PBEsol predicts that Ge4HfSi4TaTi2 (No. 21) has a density of 7.796 g/cm³, a mean distance to the nearest neighbour of 2.584 Å, a lattice constant a of 8.477 Å, a lattice constant b of 8.717 Å, a lattice constant c of 4.947 Å and a mean distance from Hf to its 10 nearest neighbours of 2.770 Å. PBEsol gives CdF4Sr (No. 166) a lattice constant a of 3.950 Å, a lattice constant c of 19.19 Å, a density of 5.302 g/cm³, a mean distance to the nearest neighbour of 2.357 Å and a shortest distance between two atoms of 2.306 Å. r²SCAN predicts that a neutral C-on-Ge antisite defect in a sheet of germanium carbide (32-atom simulation cell, Ge-rich chemical potentials) has a formation energy of -0.6 eV. optB86b-vdW predicts that the (010) face of CHfN2Ti2 (No. 44) (t_film = 8.7 Å) (remark: doubtful: it includes the strain energy of another functional's geometry) has a surface energy of 1.8 J/m².